- W2CuAl5 (P4/mmm), (110)-plane biaxial strain: +0.8%: PET-MAD-S 1.6 (machine-learned potential) strain energy per atom 2.118 meV per atom, mean in-plane normal stress in the tension-positive convention 2.954 GPa
- beta-InSe (P63/mmc), +1.6% biaxial strain in the (0001) plane: PBE+D3 strain energy per atom 3.270 meV per atom, mean in-plane normal stress in the tension-positive convention 0.994 GPa